Formula; Symmetry; Case; Theory; Remark; Result; expt.
Y–O bond cleavage by H₃PO₄ in the yttrium silicate cluster model Y(OH)₂(H₂O)-OSi(OH)₃ in aqueous solution; -; explicit solvation by 3 extra H2O, etchant conc. 1 M, alternate mechanism to the lowest found, via initial addition of the new ligand to the metal; r2SCAN-D4/SMD//B3LYP-D4; "this method missed its lab check; the metal has fewer neighbors than in many solids, so may react far more easily than its film; the metal may hold too few waters; ωB97M-V's barriers on metals are below measured ones; forms with a further bridge, which can be much lower, were left out"; Gibbs energy barrier at 25 °C (largest rise from the reactants or any minimum reached first) 52.4 kJ/mol; -
reaction TiCl4(g) + 2 SiCl4(g) + 6 H2(g) → TiSi2(s) + 12 HCl(g); -; -; ωB97M-V with measured sublimation enthalpies and rev-vdW-DF2's formation energy of the solid; this method missed its lab check; reaction enthalpy at 298 K 8.08 eV; -
amorphous Si2N2O with 1.7 NH2, 3.4 OH and 3.4 NH per nm²; -; Ge2H6 adsorbed, 1.18 nm² cell; transition-state theory on r2SCAN+rVV10; "not checked against measurements; one patch of a glass that a learned potential made; the slab has a lower form"; "Arrhenius activation energy of molecular desorption (250 °C) 0.36 eV; log10 of the prefactor of molecular desorption in s⁻¹ (250 °C) 15.9; log10 of the rate constant of molecular desorption in s⁻¹ (150 °C) 11.6; log10 of the rate constant of molecular desorption in s⁻¹ (250 °C) 12.4; log10 of the rate constant of molecular desorption in s⁻¹ (350 °C) 13.0"; -
Ru; P63/mmc; under a constant hydrostatic pressure of 4 GPa, in tension along [0001], other stresses relaxed, stress and strain counted from the hydrostatic state; DFT-r2SCAN; past the first instability in r2SCAN; "volume change (at 10% tensile strain) 6.2 %; volume change (at 12.5% tensile strain) 8.0 %; volume change (at 15% tensile strain) 9.4 %; volume change (at 17.5% tensile strain) 10.9 %; volume change (at 20% tensile strain) 12.2 %; volume change (at 22.5% tensile strain) 13.6 %"; -
Si-I; -; substitutional Ta, q = -1, S = 2/2, without phonon–carrier scattering, n_def = 1×10²⁰ cm⁻³; r2SCAN + T-matrix and Boltzmann transport; "this method missed its lab check on dopants that give free carriers; leaves out scattering by the defect's spin or reorientation"; "mean phonon-defect scattering rate from the mass change alone (1 THz) 1.0 ns⁻¹; mean phonon-defect scattering rate from the mass change alone (1.5 THz) 9.0 ns⁻¹; mean phonon-defect scattering rate from the mass change alone (2 THz) 88 ns⁻¹; mean phonon-defect scattering rate from the mass change alone (3 THz) 190 ns⁻¹; mean phonon-defect scattering rate from the mass change alone (4 THz) 78 ns⁻¹; mean phonon-defect scattering rate from the mass change alone (6 THz) 72 ns⁻¹"; -
gaseous TiO(OH)2⁻; -; doublet, anion of: dihydroxooxotitanium; ωB97X-D3(BJ); -; "zero-point energy 0.753 eV; lowest harmonic wavenumber 82 cm-1; highest harmonic wavenumber 3937 cm-1"; -
the gas-phase dissociation Sn(OH)3⁻ → Sn(OH)2⁻ + OH; -; -; ωB97M-V//ωB97X-D3(BJ); not checked against measurements; dissociation energy at 0 K 4.25 eV; -
TiN(100) (clean surface); -; "reaction MoCl5 → MoCl4* + Cl* at a full inhibitor layer of 1-hexyne (bound by BuCCH → C6H9* + ½ H2; 5.6 per nm²), less one molecule per cell,, surface cell area 1.78 nm²"; r2SCAN+rVV10; "not checked against measurements; from a constrained structure, not a true saddle; the inhibitors move aside, over an unknown barrier; the top may be a constrained point on the way into the layer"; "transition-state energy (relative to the separated reactants) -1.34 eV; shift of the transition-state energy by the inhibitor (inhibited less uninhibited surface, each at its best site) 4.29 eV"; -
gas-phase reaction cyclo[CH(SiCl3)CHCHCHCH] → cyclo[C(SiCl3)CHCHCHCH] + H; -; -; a collision-limit estimate on CCSD(T)//PBE0-D3(BJ) with Lindemann falloff; not checked against measurements; log10 of an upper bound on the rate constant in s⁻¹ (300 °C, in 100 Pa of N2) -14.4; -
Cu atom occupying an Ru site in amorphous Ru₇₂B₂₈; -; arithmetic mean over sites; DFT-r2SCAN; "not checked against measurements; a learned potential made the glass; sites were chosen for an easy hop of the host's atom"; barrier to hop into a neighbouring Ru vacancy 0.43 eV; -
cadmoselite (CdSe); -; Si on the Se site; DFT-HSE06; -; "distance from the Si atom to its nearest neighbour, Se (charge +4) 2.47 Å; displacement of the Si atom from the lattice site (charge +4) 3.23 Å; distance from the Si atom to its nearest neighbour, Se (charge +3) 2.33 Å; displacement of the Si atom from the lattice site (charge +3) 2.06 Å; distance from the Si atom to its nearest neighbour, Se (charge +2) 2.39 Å; displacement of the Si atom from the lattice site (charge +2) 1.93 Å"; -
rocksalt YP; -; -; DFT-PBEsol; -; lattice constant a 5.603 Å; a = 5.661 Å (NaCl type)
amorphous indium gallium zinc oxide with an atomic ratio of In:Ga:Zn = 1:1:2; -; "In atom (neighbours O at 2.05, 2.07, 2.17, 2.20 and 2.22 Å; nearest metal Zn at 2.92 Å; 2.39 Å from the defect) at an O vacancy (charge +2; the missing O was bonded to 1 In and 3 Zn; nearest metals Zn at 2.0 Å, Zn at 2.0 Å, Zn at 2.3 Å, In at 2.4 Å and In at 3.3 Å)"; LAK on r2SCAN geometries; "such values missed their lab check, which had only other elements; a learned potential made the glass; includes a lasting rearrangement of the glass"; "quadrupole coupling C_Q of ¹¹⁵In 339 MHz; field-gradient asymmetry η 0.77"; -
H interstitial in amorphous Ga-Zn-O (Ga:Zn = 1:1); -; in charge state -1, bonded as H–O(Ga)(Zn)2 with O–Ga 1.99 Å and O–Zn 1.99, 2.19 Å, next O 1.72 Å from H; DFT-r2SCAN; "a learned potential made the glass; this method's wavenumbers just missed their lab check"; "harmonic O-H stretch wavenumber 3326 cm-1; O-H bond length 0.984 Å; Bader charge of H 0.61 e"; -
short-circuited CoSi₂(001)/AlN(0001)/CoSi₂(001) capacitor with a wurtzite film and Co-terminated electrodes; -; 8 cation planes thick, fluorite-type CoSi2 strained to fit the film, abrupt single-domain model, planes counted from the interface that the polarization points away from; r2SCAN+rVV10; "not checked against measurements; an electrode reconstructed"; "out-of-plane polar cation-anion offset in cation plane 1 0.55 Å; out-of-plane polar cation-anion offset in cation plane 2 0.56 Å; out-of-plane polar cation-anion offset in cation plane 3 0.57 Å; out-of-plane polar cation-anion offset in cation plane 4 0.57 Å; out-of-plane polar cation-anion offset in cation plane 5 0.57 Å; out-of-plane polar cation-anion offset in cation plane 6 0.57 Å"; -
wurtzite GaN; P6₃mc; N vacancy, charge 0, spin 1/2, about Cs symmetry, nucleus: Ga with 3 N at 1.95 to 1.96 Å, with the most spin; DFT-HSE06; -; "quadrupole coupling eQVzz/h of ⁶⁹Ga 27.5 MHz; field-gradient asymmetry η 0.55; net spin on the atom (in its Voronoi cell) 0.158 electrons; net s spin on the atom (in its PAW sphere) 0.039 electrons; net p spin on the atom (in its PAW sphere) 0.049 electrons; net d spin on the atom (in its PAW sphere) 0.007 electrons"; -
a-SiO₂ with 4.1 OH/nm²; -; reaction O-H* + AlMe2(OiPr) → O-AlMe(OiPr)* + CH4 (first ligand exchange), 1.45 nm² supercell; RPBE//r2SCAN+rVV10; "r2SCAN+rVV10 missed its lab check on barriers; one patch of a glass that a learned potential made; the reference surface relaxed to a lower form"; "activation barrier (from the adsorbed state) 0.09 eV; transition-state energy (relative to the separated reactants) 0.00 eV; reverse barrier (from the adsorbed products) 1.39 eV"; -
beta-Si₃N₄; -; S on the N site, charge -2, spin 1/2, on the N site with 3 Si at a mean 1.74 Å, about C1 symmetry, nucleus: Si with 4 N at 1.69 to 1.75 Å, 5.46 Å from the atom with the most spin; DD-PBE0 on HSE06 geometries; this charge is never the stable one; net spin on the atom (in its Voronoi cell) 0.005 electrons; -
the reaction Rh(CH2CHCH2)3* + O* → Rh(CH2CHCH2)2(CH2CHCH)* + OH* on Rh(211); -; -; RPBE//rev-vdW-DF2; -; activation barrier from the separately adsorbed reactants 1.44 eV; -
gaseous CoClBr; -; name: bromochlorocobalt; binary-encounter-Bethe (BEB) theory on Hartree-Fock orbitals with an ωB97M-V threshold; "not checked against measurements; Hartree-Fock's electronic state may differ from DFT's"; "total electron-impact ionization cross section at 100 eV 9.39 Å²; total electron-impact ionization cross section at 200 eV 7.48 Å²; total electron-impact ionization cross section at 500 eV 4.50 Å²; total electron-impact ionization cross section at 1000 eV 2.78 Å²"; -
Mo(110), with half a layer of O in threefold hollows (2×1); -; "surface O atom (bonded to 3 Mo, and to Al of the adsorbate; 0.2 Å above the adsorbate-free surface's top heavy atom) beside intact adsorbed AlCl3, coverage 0.89 per nm²"; PBEsol ΔSCF on r2SCAN+rVV10 geometries; "its lab check passed, but had no case like this; at best metastable, as a reacted form is lower"; core-level O 1s binding energy (from the Fermi level, calibrated to one measured line) 531.29 eV; -
gas-phase dissociation Ge(SiMe3)Cl3 → GeCl3 + SiMe3; -; -; ωB97M-V//ωB97X-D3(BJ); not checked against measurements; bond dissociation energy at 0 K 3.45 eV; -
interstitial H near the interface of GeO2 on Ge(001); -; 0.8 Å into the amorphous GeO2 from interface 1, bonded to 1 O at charge +1, bonded to 1 O at charge -1; DFT-HSE06; "one site in one model; the H stays a proton, with its electrons on the stack's own atoms"; "net spin moment (charge state -1) 0.00 μB; length of the H atom's shortest bond, to O (charge state -1) 1.005 Å; intrinsic atomic orbital (IAO) charge of the H atom (charge state -1) 0.32 e"; -
amorphous ternary oxide containing indium and zinc in a mole ratio of 1 to 1; -; "O atom (bonded to 3 In and 1 Zn; 2.99 Å from the defect) at an O vacancy (charge +2; the missing O was bonded to 2 In and 2 Zn; nearest metals Zn at 2.3 Å, In at 2.5 Å, In at 2.7 Å, Zn at 3.1 Å and Zn at 3.2 Å)"; HSE06 on r2SCAN geometries; "such values missed their lab check; a learned potential made the glass"; quadrupole coupling C_Q of ¹⁷O -2.40 MHz; -
zincblende AlAs; -; P on the Al site, 1e20 neutral defects per cm³ at 300 K, in the relaxation time approximation; HSE06 (partly with r2SCAN force constants) + T-matrix and Boltzmann transport; "the same calculation in r2SCAN missed its lab check; from a small supercell, whose images affect the defect strongly; the force constants are rough"; "phonon frequency (below which 50% of the heat is carried) 2.9 THz; phonon mean free path (below which 50% of the heat is carried) 70 nm"; -
surface reaction CH₂C(C)OH_ads → CHC(C)OH_ads + H_ads on single-crystal Ir(211); -; -; rev-vdW-DF2; -; "C-H distance in the transition state (breaking bond) 1.41 Å; magnitude of the transition state's imaginary frequency (rigid slab) 649 cm-1; net Bader charge on the adsorbate in the transition state -0.37 e; zero-point correction to the forward barrier -0.08 eV"; -
orthorhombic niobium nickel boride NbNiB₂; Pnma; DFT-r2SCAN optimised structure, b0 < a0 < c0; r2SCAN + SOC; -; ballistic conductance per area (across the (111) plane) 0.339 ×10¹⁵ S/m²; -
hydrolysis of the Sn–O bond in the SnO₂ cluster model Sn(OH)₃-OSn(OH)₃ by H2O in aqueous solution; -; 1 further explicit water, in pure water, hydrolysis; ωB97M-V/C-PCM//B3LYP-D4; "this method missed its lab check; includes the metal's uptake of water; the metal may hold too few waters; forms with a further bridge, which can be much lower, were left out"; "Gibbs energy of the reactant complex relative to the separated reactants (25 °C) -44.0 kJ/mol; Gibbs energy of the transition state relative to the separated reactants (Sn-O breaks, 25 °C) -6.8 kJ/mol; Gibbs energy of the product complex relative to the separated reactants (25 °C) -0.6 kJ/mol"; -
the reaction SiF3N(CH3)2* → SiF2N(CH3)2* + F* on Si-terminated NiSi2(111); -; -; harmonic transition-state theory on RPBE//rev-vdW-DF2; "DFT didn't follow the whole path; the reactant is unbound in this method, so this means little"; "log10 of the forward rate constant in s⁻¹ (200 °C) 0.1; log10 of the forward rate constant in s⁻¹ (300 °C) 2.0; log10 of the forward rate constant in s⁻¹ (400 °C) 3.2"; -
amorphous In-Ga oxide (In:Ga = 1:1); -; "H atom (neighbours Ga at 1.56 Å (which has 3 O); nearest O at 2.44 and 2.71 Å) at interstitial H (charge -1; as H on metal; nearest metals Ga at 1.6 Å, Ga at 2.5 Å, Ga at 2.5 Å, In at 2.9 Å and Ga at 3.2 Å)"; LAK on r2SCAN geometries; "such values missed their lab check, which had only other elements; a learned potential made the glass; usually not the lowest form at this charge"; "quadrupole coupling C_Q of ²H 0.080 MHz; field-gradient asymmetry η 0.04"; -
amorphous In-Zn oxide (In:Zn = 5:1); -; "O atom (bonded to 2 In and 2 Zn; 3.98 Å from the defect) at interstitial H (charge +1; as a hydroxyl; nearest metals In at 2.6 Å, In at 2.7 Å, In at 2.9 Å, In at 3.0 Å and In at 3.2 Å)"; LAK on r2SCAN geometries; "such values missed their lab check; a learned potential made the glass"; quadrupole coupling C_Q of ¹⁷O 2.29 MHz; -
one Ag atom on free-standing monolayer 1H-MoS2 with a vacancy of one Mo and all its six S neighbours; -; -; r2SCAN+rVV10; "this method missed its lab check; the empty opening is metastable"; "binding energy (at its deepest site, against the free atom, positive if bound) 4.69 eV; energy relative to bulk Ag (at its deepest site) -1.52 eV; energy relative to an adatom on the pristine sheet (at its deepest site) -3.82 eV"; -